Computed values

sodium lanthanum protactinium sulfide Na₃La₃PaS₈ (R3̄m)
functional: r2SCAN+rVV10 shifted to the HSE06 gap
refractive index perpendicular to the c axis at 589 nm: 2.31
n_c(589 nm): 2.11

C₁₂H₈Cl₂N₂Pb (C2/c)
functional: r2SCAN+rVV10 shifted to the HSE06 gap
refractive index (589 nm, 35° from c): 1.72
refractive index along the b axis at 589 nm: 2.03
n (λ = 589 nm, E at 49° to a): 2.27

SmPO₄ (P2₁/c)
functional: r2SCAN shifted to the HSE06 gap
refractive index along the b axis at 589 nm: 1.78
index of refraction at 589 nm almost perpendicular to the ab-plane: 1.78
n (λ = 589 nm, E at 3° to a): 1.83

calcium protactinium molybdenum oxide CaPaMo₂O₈ (I4̄)
functional: r2SCAN+U shifted to the HSE06 gap
refractive index perpendicular to the c axis at 589 nm: 3.03
n_c(589 nm): 3.13